Calculated properties

crystal & case & functional & remark & result \\
\hline
α-cristobalite SiO2(101) with 2.4 OSiMe3 and 2.4 OH per nm² & C atom (bonded to 3 H and Al; one of 2 alike) of intact adsorbed AlMe2(OiPr), coverage 0.61 per nm² & HSE06 ΔSCF on r2SCAN+rVV10 geometries & its lab check passed, but had no case like this; one of several forms of this termination & core-level C 1s binding energy (from the vacuum level of the adsorbate-free surface, calibrated to one measured line) 287.49 eV \\
0.25 ML O(hcp)/Ru(0001)-(2×2) & C atom (in C4F5; bonded to F and C, and to O of the surface) of reacted hexafluorobutadiene (split into F (on Ru) and C4F5 (on O and Ru)), areal coverage of 0.99 per square nanometer & r2SCAN ΔSCF on r2SCAN+rVV10 geometries & its lab check passed, but had no case like this; other products may be lower & core-level C 1s binding energy (from the Fermi level, calibrated to one measured line) 287.73 eV \\
Ir(111)-(2×2)-O (θ = 1/4, fcc sites) & C atom (bonded to H, 2 C and Ru, and to Ir of the surface) of intact adsorbed Ru(EtCp)2, areal coverage of 0.98 per square nanometer & RPBE ΔSCF on r2SCAN+rVV10 geometries & its lab check passed, but had no case like this; partly dissociated, with a bond stretched by over 18% & core-level C 1s binding energy (from the Fermi level, calibrated to one measured line) 284.97 eV \\
Mo(110), with half a layer of O in threefold hollows (2×1) & C atom (in C4H10Ga; bonded to 3 H and C; one of 2 alike) of reacted GaEt3 (split into C4H10Ga (on O) and C2H5 (on Mo)), coverage 0.89 per nm² & r2SCAN ΔSCF on r2SCAN+rVV10 geometries & its lab check passed, but had no case like this; other products may be lower; the hole is probably overscreened in this small cell & core-level C 1s binding energy (from the Fermi level, calibrated to one measured line) 284.90 eV \\
clean (100) surface of silicon with p(2×2) ordering of buckled dimers & C atom (in C6H7; bonded to 3 H and C) of reacted Pt(MeCp)Me3 (split into C8H13Pt (on Si) and CH3 (on Si)), areal coverage of 0.85 per square nanometer & HSE06 ΔSCF on r2SCAN+rVV10 geometries & its lab check passed, but had no case like this; other products may be lower & core-level C 1s binding energy (from the vacuum level of the adsorbate-free surface, calibrated to one measured line) 290.12 eV \\
bare RuAl (110) substrate & C atom (bonded to 3 H and Si) of intact adsorbed SiMeCl3, areal coverage of 1.00 per square nanometer & r2SCAN ΔSCF on r2SCAN+rVV10 geometries & its lab check passed, but had no case like this; at best metastable, as a reacted form is lower & core-level C 1s binding energy (from the Fermi level, calibrated to one measured line) 285.03 eV \\
a-Al$_2$O$_3$ (7.2 OH/nm²) & C atom (bonded to 3 H and C; one of 2 alike) of intact adsorbed HNEt2, areal coverage of 0.90 per square nanometer & HSE06 ΔSCF on r2SCAN+rVV10 geometries & one small patch, and a learned potential made the glass; the surface is metastable, as it has a lower form & core-level C 1s binding energy (from the vacuum level of the adsorbate-free surface, calibrated to one measured line) 290.41 eV \\
a-HfO$_2$ (6.7 OH/nm²) & C atom (bonded to H and 3 F) of intact adsorbed CHF3, areal coverage of 0.84 per square nanometer & HSE06 ΔSCF on r2SCAN+rVV10 geometries & its lab check passed, but had no case like this; one small patch, and a learned potential made the glass & core-level C 1s binding energy (from the vacuum level of the adsorbate-free surface, calibrated to one measured line) 297.55 eV \\